[r2SCAN] ordered Ga0.75Al0.25Sb0.75As0.25 [Pm, monoclinic]: mean interatomic distance between antimony and its 4 nearest neighbouring atoms = 2.641 Å, mean interatomic distance between arsenic and its 4 nearest neighbouring atoms = 2.529 Å